Calculated properties

K2NiF4-type Sr2TiO4(001)–Na(110) interface | r2SCAN+rVV10 | interfacial distance: 2.53 angstrom
Mg2Ge2AsP3 (C2, No. 5) | DFT (r2SCAN) | formation energy per atom: -0.4 eV/atom
PtGa2/ZnSe(001) interface | r2SCAN with HSE06 band edges (remark: this method failed a lab check: a barrier's change between two contacts on one III–V crystal; this method failed a lab check: a barrier's change between two nitrides or other such compounds on Si or Ge) | Schottky barrier to the conduction band: 1.02 eV | Schottky barrier to the valence band: 1.27 eV
Pm-3m NbO(110) on I-42d AgInS2(101) | r2SCAN+rVV10 with HSE06 band edges (remark: this method failed a lab check: a barrier's change between two metals on one substrate) | Schottky barrier to the conduction band: 0.366 eV | Schottky barrier to the valence band: 1.09 eV
face-centered cubic Ag(100)/tetragonal TlSe(110) interface, fit 3 | r2SCAN+rVV10 (remark: this method failed a lab check: work of separation) | separation work: 0.804 J/m2
rhombohedral Ni3S2(10-11)/tetragonal AgLaOS(102) interface | r2SCAN+rVV10 (remark: this method failed a lab check: work of separation) | separation work: 1.30 J/m2
hexagonal MoP(10-10)/orthorhombic Sb2S3(100) interface | r2SCAN+rVV10 (remark: this method failed a lab check: work of separation) | separation work: 0.330 J/m2
LaTc2Ge2 (C2/m) | r2SCAN+rVV10 | r2SCAN+rVV10 work of adhesion W_ad with Mg(0001): 1.34 J/m2 | wetting ratio W_ad/2γ with Mg(0001) (r²SCAN+rVV10): 0.948
In0.8125Ga0.1875P0.625Sb0.375/In0.4375Al0.5625P0.625Sb0.375 on GaAs0.125Sb0.875(001) | HSE06 with spin–orbit coupling | valence band offset of the first layer with respect to the second layer: 0.151 eV | computed E_g(first layer): 0.610 eV
R-3m GaGeTe(0001) on Cccm SrGa2Te4(010) | r2SCAN+rVV10 | separation work: 0.266 J/m2 | minimum interfacial distance: 3.45 angstrom | interface dipole barrier: 0.0502 eV
tetragonal Mn2Au(001)/cubic CdTe(100) interface | r2SCAN+rVV10 (remark: this method failed a lab check: work of separation) | separation work: 1.55 J/m2
Ga/AlSb(001) interface | r2SCAN with HSE06 band edges (remark: this method failed a lab check: a barrier's change between two contacts on one III–V crystal; this method failed a lab check: a barrier's change between two nitrides or other such compounds on Si or Ge) | Schottky barrier to the conduction band: 1.13 eV | Schottky barrier to the valence band: 0.438 eV